near-interfacial V_O defect with one H atom added, a-SiO₂ on a-InGaZnO₄, at a depth of 5.6 Å in amorphous SiO₂ from interface 1 | HSE06 (remark: one site in one model; one charge is only metastable; the passivant doesn't stay bonded at the defect; an unsure charge correction; its depth differs with its charge; this method missed its lab check) | thermodynamic transition level ε(+3/+2) relative to the valence band maximum of amorphous InGaZnO₄ 3.52 eV